First-principles data

| compound | symmetry | case | functional | remark | result |
|---|---|---|---|---|---|
| TiOsFeAl | F-43m | - | WC | - | density of states within about 0.2 eV of the Fermi level 0.763 states/eV per atom; mean Fermi velocity 2.731 10⁵ m/s; spin polarisation near the Fermi level -65.84 %; largest spin moment on one atom 0.965 μB |
| MgGe2 | R-3m | - | PET-OMat-S (machine-learned potential) | - | volume 21.4 Å³ per atom |
| As<sub>4</sub>Hf<sub>2</sub>Ni<sub>4</sub>Zr | I-42m, no. 121 | - | r2SCAN | - | density 8.614 g/cm³; mean distance to the nearest neighbour 2.458 Å; lattice constant a 5.767 Å; lattice constant c 11.39 Å; mean distance from the As site to its 4 nearest neighbours 2.487 Å |
| OSiTi<sub>3</sub> | Pm-3m, no. 221 | - | PBEsol | - | calculated band gap 0.00 eV |
| FeTl<sub>3</sub> | P4<sub>2</sub>/mnm, no. 136 | - | PBEsol | - | density of states within about 0.4 eV of the Fermi level 0.551 states/eV per atom; spin polarisation near the Fermi level -2.53 %; largest spin moment on one atom 2.294 μB |
| Al<sub>5</sub>Fe | P-62m, no. 189 | magnetic ordering: ferromagnetic | PBEsol | - | density of states within about 0.4 eV of the Fermi level 0.496 states/eV per atom; largest spin moment on one atom 0.000 μB |
| Cd2Hf7O16 | R-3 | - | PBEsol | - | formation energy -3.22 eV per atom |
| MoSSe<sub>2</sub>TeW | P3m1, no. 156 | - | SevenNet-l3i5 (machine-learned potential) | doubtful: it includes the strain energy of another functional's geometry | formation energy -0.51 eV per atom |
| V4TiSSe9 | P3m1 | - | r2SCAN+rVV10 | doubtful; without LO-TO splitting | highest zone-center phonon 379 cm⁻¹ |
| H<sub>2</sub>La<sub>2</sub>STe | P-3m1, no. 164 | - | PET-MAD-S 1.6+D3(BJ) (machine-learned potential) | - | shear modulus (Hill average) 44.09 GPa; Young's modulus (Hill average) 109.8 GPa; elastic constant C11 136.5 GPa; elastic constant C12 44.01 GPa; elastic constant C13 44.21 GPa; elastic constant C33 112.7 GPa |
| Al<sub>4</sub>AsBP<sub>4</sub> | I-4, no. 82 | - | MACE-MPA-0 (machine-learned potential) | - | elastic constant C44 56.40 GPa; Poisson's ratio (Hill average) 0.300; Vickers hardness (empirical estimate) 6.613 GPa; longitudinal speed of sound in a polycrystal 7.474 km/s; transverse speed of sound in a polycrystal 3.996 km/s; elastic Debye temperature 496.0 K |
| Cr2AgSe4 | Fd-3m | spins up-up-down-down | AM05 | - | calculated band gap 0.00 eV |
| CaH<sub>6</sub>IrNa | P4<sub>2</sub>/mmc, no. 131 | - | HSEsol | - | calculated band gap 4.50 eV |
| AsB<sub>2</sub>In<sub>2</sub>N<sub>3</sub> | P3m1, no. 156 | - | r2SCAN+rVV10 | - | formation energy 0.04 eV per atom |
| C<sub>8</sub>H<sub>12</sub>Cl<sub>4</sub>N<sub>4</sub>O<sub>2</sub>V<sub>2</sub> | P-1, no. 2 | external pressure of 2 GPa | rVV10 | - | largest spin moment on one atom 0.670 μB |
| AsGeRu<sub>2</sub>Sr | Fmm2, no. 42 | I4mm ordered phase | r2SCAN | - | volume 19.3 Å³ per atom |
| BaCl<sub>6</sub>Si | Fm-3m, no. 225 | - | PBEsol+D3 | doubtful: it includes the strain energy of another functional's geometry | formation energy -1.58 eV per atom |
| Ba<sub>2</sub>O<sub>6</sub>PbTi | Fm-3m, no. 225 | +2% equibiaxial strain in (001) | vdW-DF-C09 | - | hole mass (harmonic mean over directions) 1.259 m_e; energy relative to the unstrained cell 10.06 meV/atom; mean in-plane stress, positive in tension 5.425 GPa |
| O1-nickel dioxide | P-3m1, no. 164 | under uniaxial strain of +0.8% in the [1-100] direction | PBEsol0 | - | calculated band gap 3.40 eV |
| TiS2 | - | sheet, +2% biaxial strain in its plane | SevenNet-l3i5 (machine-learned potential) | - | energy relative to the unstrained cell 7.255 meV/atom; mean in-plane stress, positive in tension 1.653 N/m |
| GeAs4STe6 | P-3m1 | +0.5% biaxial strain in the (0001) plane | rev-vdW-DF2 | - | energy relative to the unstrained cell 0.356 meV/atom; mean in-plane stress, positive in tension 0.442 GPa |
| Zn2V2O7 | C2/c | - | PBE+U | - | magnetic moment 0.00 μB per atom |
| WCr10 | C2/m | - | PBEsol | - | volume 11.6 Å³ per atom |
| Cr<sub>2</sub>Hf<sub>3</sub>In<sub>3</sub> | Immm, no. 71 | - | PBEsol | not the ground state; without LO-TO splitting | highest zone-center phonon 233 cm⁻¹ |